Computed values

At the rev-vdW-DF2 level, Al substituting for Si at the coincidence interface of C54 TiSi₂(001) with two sheets of graphene (solute coverage 1 atom/0.59 nm², coincidence of 1:4 surface cells, twist angle 0.1°, in-plane strain in graphene of -2.8% and -3.4%, axes ordered a < b < c) (remark: not checked against measurements; an idealized interface, with no sites tried inside the graphene) shows a segregation energy from a substitutional site in bulk TiSi2 (negative if bound) (most stable site) of -0.57 eV.

According to r²SCAN, Al_Si–Se_Si in silicon-I (most stable configuration of each charge state) has a transition level above valence band (+1/0) of 0.58 eV, a pressure coefficient of the transition level's height above the valence band (+1/0) of -5 meV/GPa and a pressure coefficient of the transition level's depth below the conduction band (+1/0) of -13 meV/GPa.

At the HSE06 on r²SCAN geometries level, an O atom (bonded to 1 Ga and 2 Zn; 2.92 Å from the defect) at an O vacancy holding one H (charge +1; as H on metal; the missing O was bonded to 1 Ga and 2 Zn; nearest metals Ga at 1.9 Å, Zn at 1.9 Å, Zn at 2.5 Å, Ga at 3.3 Å and Zn at 3.4 Å) in amorphous In-Ga-Zn oxide (In:Ga:Zn = 1:1:2) (remark: such values missed their lab check; a learned potential made the glass) shows a quadrupole coupling C_Q of ¹⁷O of 4.21 MHz.

According to ωB97M-V//ωB97X-D3(BJ), the product complex of the gas-phase ligand exchange CoCl2 + AlI3 → CoClI + AlClI2 (quartet) (remark: not checked against measurements) has an enthalpy at 298 K relative to the separated reactants of -177.0 kJ/mol.